First-principles data

crystal, space group, system, theory, result, observed
zircon-type O₄SiZr, -, (110) in-plane biaxial strain of +1.5%, GGA-PBEsol, ε(0) 13.4, "unstrained O4SiZr (tetragonal, I41/amd): static permittivity 12"
Co₂Fe₃Ni, Cmmm, -, GGA-PBEsol, volume per atom 11.0 Å3/atom, -
Heusler Co2MnSb, Fm-3m, at 6 GPa, CHGNet 0.3.0 (machine-learned potential), frequency of the lowest Γ-point optical mode (negative values denote imaginary frequencies) 76.24 cm-1, -
MgO, R3m, -, r²SCAN, computed E_g^dir 4.300 eV, "MgO (Fm-3m): band gap 7.7 eV (direct, optical)"